Simulation summary

r2SCAN+rVV10 gives Sn17Te7S24Cl20 (space group P1, #1) (NM calculation) a cell volume per atom of 28.1 A^3/atom. DFT (r2SCAN) predicts that Tl3Ti(AsO4)3 (space group P213, #198) has a cell volume per atom of 15.0 A^3/atom. hybrid DFT (HSE06) predicts that Ag3SbSe4 (space group Pmn21, #31) has a cell volume per atom of 28.0 A^3/atom. DFT (r2SCAN) gives BPON2 (space group Cc, #9) a cell volume per atom of 8.6 A^3/atom. DFT (r2SCAN) predicts that Hg2SeS (space group P3m1, #156) has a cell volume per atom of 27.9 A^3/atom. DFT (r2SCAN) predicts that Zr3GaO (space group Cmcm) has a cell volume per atom of 16.9 A^3/atom. DFT (r2SCAN) gives Mg2CdAs2 (space group I41/acd, #142) a cell volume per atom of 24.3 A^3/atom. DFT (r2SCAN) gives CaMnSiS4 (space group I-4, #82) a cell volume per atom of 21.8 A^3/atom.